{"compound": "h-BN", "system": "N–vacancy complex (N_{B}–V_{B}), at the measured lattice, charge -2, spin 1/2, about C1 symmetry, nucleus: B with 3 N at 1.42 to 1.52 Å, 2.55 Å from the atom with the most spin", "method": "r2SCAN on HSE06 geometries", "remark": "in a test radical the isotropic part was over 25% off the all-electron value", "isotropic ¹¹B hyperfine coupling constant [MHz]": 2.84, "dipolar hyperfine coupling T of ¹¹B (A∥ = a_iso + 2T) [MHz]": -1.13}